First-principles data

When ZnMgBe2Ge4N8 (Pm) is calculated with DFT (LDA) (remark: doubtful: it includes the strain energy of another functional's geometry), the alloy formation enthalpy from the Ama2 parent compounds BeZnGe2N4 and BeMgGe2N4 is 0.441 meV/atom.